According to HSE, triclinic GaAlAu2SSe3 (P1) (remark: doubtful: it includes the strain energy of another functional's geometry) has a mixing energy relative to Au2Ga2SSe3 and Au2Al2SSe3 in the C2 structure of -1.663 meV atom⁻¹.